gaseous SiMe3(O2CH), name: (formato)trimethylsilane
functional: B2GP-PLYP-D3(BJ)//ωB97X-D3(BJ)
remark: not checked against measurements; the ion is at best metastable
adiabatic electron affinity: -0.98 eV
anion vertical detachment energy: 1.29 eV

single gas-phase pair of neutral Mo and I atoms, lowest-energy state found, with respect to the isolated atoms
functional: scalar-relativistic MP2
remark: not checked against measurements
interaction energy (0.8 Å apart): 636.9 eV
interaction energy (0.9 Å apart): 405.2 eV
interaction energy (1 Å apart): 266.8 eV
interaction energy (1.1 Å apart): 178.3 eV
interaction energy (1.2 Å apart): 119.5 eV
interaction energy (1.3 Å apart): 80.25 eV

outward hopping of F atoms at the stepped (321) facet of Mo, F coverage 1.8 nm⁻², lowest-energy subsurface site (depth ≤ 2.15 Å) → lowest-energy adsorption site
functional: RPBE + harmonic transition-state theory on rescaled rev-vdW-DF2 geometries and vibrations
remark: not checked against measurements; a host atom moved far off its site
log10 of the rate constant in s⁻¹ (200 °C): 8.9
log10 of the rate constant in s⁻¹ (300 °C): 9.5
log10 of the rate constant in s⁻¹ (400 °C): 10.0

amorphous Si<sub>2</sub>N<sub>2</sub>O with surface coverages of 1.7 nm⁻² for NH<sub>2</sub>, 3.4 nm⁻² for OH and 3.4 nm⁻² for NH, reaction N-H* + Ge2H6 → N-GeH3* + GeH4, cell footprint 1.18 nm², gas pressure set to 10 Pa
functional: transition-state theory on HSE06-D3(BJ)//r²SCAN+rVV10
remark: r2SCAN+rVV10 missed its lab check on sticking probabilities; a higher saddle may lie on the way; an approximate top, which may be no true saddle; its edge-sharing tetrahedra may be unusually reactive; one patch of a glass that a learned potential made; the slab has a lower form; with estimated vibrations
log10 of the net rate per site in s⁻¹, ignoring competing reactions (150 °C): -14.7
log10 of the net rate per site in s⁻¹, ignoring competing reactions (250 °C): -11.9
log10 of the net rate per site in s⁻¹, ignoring competing reactions (350 °C): -10.0
log10 of the net rate per site in s⁻¹, ignoring competing reactions (450 °C): -8.6

hydroxylated α-Al<sub>2</sub>O<sub>3</sub>(0001) slab carrying 15.3 bridging OH groups per square nanometer of surface, C atom (in C6H17HfN2O; bonded to 3 H and C; one of 2 alike) of the adsorbed product of the step O-Hf(NEtMe)3* + H2O → O-Hf(NEtMe)2(OH)* + HNEtMe (earlier: Hf(NEtMe)4 binds at O-H and loses NEtMe as HNEtMe), coverage 0.73 × 10¹⁴ cm⁻²
functional: r²SCAN on r²SCAN+rVV10 geometries
remark: the product may have lower forms
Bader charge of C (ground state): 0.01 e
Bader charge of C (with the core hole, counting its charge): -1.10 e
adsorbate's gain of Bader electrons with the core hole (which overstates the charge transfer): 0.09
range of the initial-state C 1s shifts over the like atoms (highest less lowest): 0.06 eV

the reaction Si2Cl6* → SiCl2SiCl3* + Cl* on Si-terminated C54-TiSi2(111)
functional: r²SCAN+rVV10//rev-vdW-DF2
remark: not checked against measurements
reaction energy (each species adsorbed separately): -0.83 eV

LaPt (Cmcm, #63)
functional: GGA-PBEsol
remark: not checked against measurements
squared Drude plasma energy (along a): 27.8 eV²
squared Drude plasma energy (along b): 20.8 eV²
squared Drude plasma energy (along c): 37.6 eV²

gaseous SiH3OC(CF3)(CHC(CF3)(O))
functional: ωB97X-D3(BJ)
dipole moment: 0.90 D

transition state of the gas-phase protolysis Pt(acac)2 + HCOOH → Pt(HCOO)(acac) + Hacac, singlet path; Hacac: acetylacetone (enol), acac: acetylacetonate
functional: ωB97X-D3(BJ)
H-O distance (forming bond): 1.78 Å
H-O Mayer bond order (forming bond): 0.09

H interstitial in an amorphous In-Zn mixed oxide (In:Zn = 1:3 by moles of metal), electron chemical potential at the CBM, ½H<sub>2</sub> as the reservoir
functional: HISS
remark: a learned potential made the glass; not checked against measurements
standard deviation over sites of the formation energy (charge +1): 0.20 eV

5-layer stack of BN in Ab Ca Ab Ba Ab stacking, stacking sequence read from the bottom up, capital letters denote anions
functional: rev-vdW-DF2 with spin-orbit coupling
remark: not checked against measurements
conduction band minimum relative to the vacuum above (at M): -1.798 eV
share of the conduction band minimum on layer 1 from the bottom: 2 %
share of the conduction band minimum on layer 2 from the bottom: 11 %
share of the conduction band minimum on layer 3 from the bottom: 32 %
share of the conduction band minimum on layer 4 from the bottom: 42 %
share of the conduction band minimum on layer 5 from the bottom: 13 %

amorphous In-Ga-Zn-O (In:Ga:Zn = 2:1:1), O atom (bonded to 2 In and 1 Ga; 2.72 Å from the defect) at an O vacancy holding one H (charge -1; as H on metal; the missing O was bonded to 2 Ga and 1 Zn; nearest metals Ga at 1.7 Å, Ga at 1.9 Å, Zn at 2.4 Å, Ga at 2.6 Å and Ga at 3.7 Å)
functional: HSE06 on r²SCAN geometries
remark: such values missed their lab check; a learned potential made the glass; the structure isn't a minimum in HSE06; metals trap two of the electrons, and in HSE06 such forms are almost never as stable as charge +1
quadrupole coupling C_Q of ¹⁷O: 5.22 MHz

GaAl7N8 (Cm), interstitial Ni, an ordered alloy
functional: r2SCAN meta-GGA
Bader charge of the Ni atom (defect charge +2): 0.74 e
Bader charge of the Ni atom (defect charge +1): 0.24 e
Bader charge of the Ni atom (defect charge 0): -0.19 e
Bader charge of the Ni atom (defect charge -1): -0.14 e
Bader charge of the Ni atom (defect charge -2): -0.19 e

the gas-phase dissociative electron attachment e⁻ + TeCl4 → TeCl3⁻ + Cl
functional: B2GP-PLYP-D3(BJ)//ωB97X-D3(BJ)
remark: not checked against measurements
thermochemical threshold energy at 0 K: -1.32 eV

Rh (elemental rhodium) (Fm-3m, #225), freestanding (111) thin film (t = 3.08 nm), 14-monolayer film, J ∥ [1-21], 300 K
functional: PBEsol + non-self-consistent spin-orbit coupling on rescaled r²SCAN geometries
remark: not checked against measurements; functionals differ widely on its moments
ballistic conductance per width: 70.7 G₀/nm
ballistic conductance per cross-sectional area: 1.79 ×10¹⁵ S/m²
ratio to the bulk's ballistic conductance per area: 0.788
ratio to the bulk's conductivity (at the same constant relaxation time): 0.659

gas-phase conversion of B(CH<sub>3</sub>)<sub>3</sub> to B(CH<sub>3</sub>)<sub>2</sub>(OCHO) via protonolysis by HCOOH with release of CH<sub>4</sub>
functional: transition-state theory with Eckart tunneling on CCSD(T)//ωB97X-D3(BJ)
remark: the same calculation in ωB97M-V missed its lab check on rates
log10 of the rate constant in cm³ molecule⁻¹ s⁻¹ (100 °C, high-pressure limit): -21.0
log10 of the rate constant in cm³ molecule⁻¹ s⁻¹ (200 °C, high-pressure limit): -19.8
log10 of the rate constant in cm³ molecule⁻¹ s⁻¹ (300 °C, high-pressure limit): -19.0
log10 of the rate constant in cm³ molecule⁻¹ s⁻¹ (400 °C, high-pressure limit): -18.3